Simulation summary

With r2SCAN+rVV10, we obtain for a vacuum-separated Hf0.5Zr0.5O2 (100) slab containing 6 cation planes and constructed from the antipolar orthorhombic structure (space group Pbca) (10.0 × 5.2 × 5.1 Å cell setting, Hf/Zr ordered in alternate layers, 1 O removed per 27 Å² of each surface and 2 Cl added per atom removed) (remark: not checked against measurements) a longitudinal surface stress along the 5.06 Å edge of the surface cell (negative if compressive) of -4.21 N/m, a transverse surface stress (90° to the 5.06 Å cell axis, tensile > 0) of -2.13 N/m and a shear surface stress along the 5.06 Å cell edge (absolute value) of 0.00 N/m.